[DFT-HSE06] Mg2Cd8Be10Se15S5 (Pc): computed lowest direct bandgap = 3.14 eV, computed band gap with SOC = 3.04 eV
[DFT-HSE06] BaZn2O3 (Immm): computed lowest direct bandgap = 3.72 eV
[DFT-HSE06] MgTiO2 (P-6m2): computed lowest direct bandgap = 2.15 eV
[DFT-HSE06] RaBaWO5 (Pnma): computed lowest direct bandgap = 4.30 eV
[DFT-HSE06] Cr2Ge3O12 (P21/c): computed lowest direct bandgap = 1.83 eV, computed band gap with SOC = 1.71 eV
[DFT-HSE06] Be3(SH)2Se2 (Fdd2): computed lowest direct bandgap = 4.18 eV, computed band gap with SOC = 4.11 eV
[DFT-r2SCAN] SmCuO2 (R-3m) (remark: 4f levels left out): computed lowest direct bandgap = 2.84 eV
[DFT-HSE06] La2BeGeO6 (R-3): computed lowest direct bandgap = 5.33 eV, computed band gap with SOC = 5.27 eV
[r2SCAN+rVV10] In2AlAs3 (Cmc21): computed lowest direct bandgap = 0.96 eV
[DFT-HSE06] AlSCl (P-3m1): computed lowest direct bandgap = 4.85 eV
[DFT-HSE06] TaNCl2 (C2/m): computed lowest direct bandgap = 3.42 eV, computed band gap with SOC = 3.21 eV
[DFT-HSE06] Zn2GeSiAs4 (I-4): computed lowest direct bandgap = 1.52 eV, computed band gap with SOC = 1.33 eV
[DFT-HSE06] InGaAs2 (Pmc21): computed lowest direct bandgap = 0.75 eV, computed band gap with SOC = 0.66 eV; vs measured: Ga0.5In0.5As (alloy): band gap 0.8 eV (polycrystal, 100 K, direct, n = 5e16 to 2.5e18 cm-3, photoconductivity); Ga0.5In0.5As (alloy, F-43m): band gap 0.72 eV (polycrystal, 300 K, direct, n = 5e16 to 2.5e18 cm-3, photoconductivity)
[DFT-HSE06] Li5Zn2GaN4 (I-4): computed lowest direct bandgap = 2.73 eV, computed band gap with SOC = 2.73 eV
[DFT-HSE06] RbTlScInO4 (P2/m): computed lowest direct bandgap = 1.86 eV, density ρ = 7.04 g/cm3
[DFT-HSE06] DyPdSb (F-43m) (remark: 4f levels left out): computed lowest direct bandgap = 1.33 eV, computed band gap with SOC = 0.37 eV
[DFT-HSE06] LiCl·H2O (Cmcm): computed lowest direct bandgap = 5.62 eV
[r2SCAN+U] Ti6V8O20(BO4)(PO4) (P1): computed lowest direct bandgap = 1.17 eV
[DFT-HSE06] dizinc titanate (I-42d): computed lowest direct bandgap = 4.97 eV, density ρ = 4.55 g/cm3, energy relative to competing phases = 39 meV atom⁻¹; vs measured: Zn2TiO4 (cubic inverse spinel, Fd-3m): optical gap 3.56 eV (direct Tauc plot, phase assigned within multiphase powder, diffuse reflectance Tauc plot); Zn2TiO4 (spinel, Fd-3m): density 5.12 g/cm³
[r2SCAN+rVV10] Rb2Zn13Se14 (P-4m2): computed lowest direct bandgap = 1.64 eV
[r2SCAN+rVV10] Be2GeSiAs4 (P21): computed lowest direct bandgap = 1.06 eV
[DFT-r2SCAN] Zn2Ga2S5 (P1): computed lowest direct bandgap = 2.32 eV
[DFT-r2SCAN] strontium metatantalate (I4/mmm): computed lowest direct bandgap = 2.75 eV; vs measured: SrTa2O6 (orthorhombic, Pnma): band gap 4.4 eV
[DFT-HSE06] CaBeO2 (P3121): computed lowest direct bandgap = 7.08 eV
[DFT-r2SCAN] trisodium orthovanadate (P-1): computed lowest direct bandgap = 4.31 eV
[DFT-HSE06] BaTcO3 (P63/mmc): computed lowest direct bandgap = 3.05 eV
[r2SCAN+rVV10] Ac2Te3 (Fddd), nonmagnetic calculation: computed lowest direct bandgap = 1.89 eV
[DFT-HSE06] Si4B6O17 (C2): computed lowest direct bandgap = 7.17 eV
[DFT-HSE06] beta-monocalcium silicate (P-1): computed lowest direct bandgap = 6.83 eV
[DFT-HSE06] AlIrTa2O8 (P2): computed lowest direct bandgap = 3.00 eV, density ρ = 9.25 g/cm3, energy relative to competing phases = 72 meV atom⁻¹
[HSE06+D3] NaWO2N (P212121): computed lowest direct bandgap = 1.93 eV, computed band gap with SOC = 1.86 eV, density ρ = 7.42 g/cm3, energy relative to competing phases = 96 meV atom⁻¹
[DFT-HSE06] Li2SrBr4 (Imma): computed lowest direct bandgap = 5.65 eV